Calculated properties

SrAl (Cmcm), cadmium replacing aluminum (4-fold site), 1 in 16; DFT (PBEsol); substitution energy: -0.17 eV
Zn3Ga5 (R-3m), neutral Zn vacancy, 32-atom cell, Ga-rich; PET-MAD-S 1.6 (machine-learned potential); E_f: 0.33 eV
Ca4La2As3O2 (I4/mmm), neutral O interstitial, 44-atom cell, from the pure elements; HSE06 hybrid DFT (remark: doubtful: it includes the strain energy of another functional's geometry); E_f: -4.97 eV
Ba2SrPd (Immm); PET-MAD-S 1.6 (machine-learned potential); B0: 17 GPa